adsorbed Ag monomer on two Ag monolayers grown pseudomorphically on Pt(111) / r2SCAN+rVV10 (remark: not checked against measurements; the slab's magnetism may be an artefact; the added element's arrangement is assumed) / lowest hopping diffusion barrier: 0.038 eV
single N atom adsorbed on monolayer MoTe2 / rev-vdW-DF2 (remark: the same calculation in r2SCAN+rVV10 missed its lab check on barriers; the adatom is metastable, as it's lower once it enters or rearranges the surface; it may sink or react before it hops; the saddle lies beneath the surface) / lowest hopping diffusion barrier: 1.300 eV